Simulation summary

formula, system, method, local spin population from Voronoi analysis [electrons]
m-hafnium(IV) oxide, "silicon atom occupying a hafnium lattice site paired with a silicon atom occupying a hafnium lattice site, charge +1, spin 1/2, about C1 symmetry, nucleus: Si with 5 O at 1.70 to 1.89 Å, part of the defect, 1.75 Å from the atom with the most spin", DD-PBE0 on HSE06 geometries, -0.006